Calculated properties

Cu<sub>2</sub>BaP<sub>2</sub>(100) slab (space group P4/nmm), 8.5 Å film; vdW-DF-cx; electron work function 3.7 eV